DFT results

2H-SiC in P63mc, (10-10) surface, 8.0 Å film, hydrogen-capped
functional: GGA-PBEsol
γ (relative to bulk and molecular H2): -0.014 J/m^2

monoclinic Bi4S3Se3 in C2/m, #12
functional: HSE06@PBE
computed smallest direct gap: 0.613 eV

monoclinic ZnMg2Cl6 in C2/m, #12
functional: HSE06@PBE
computed bandgap: 6.10 eV

trigonal Ag8Br2SI5 in P3m1, #156, far pair
functional: GGA-PBEsol
a-axis length: 8.799 Å
c-axis length: 14.57 Å
d_min(S–S): 6.227 Å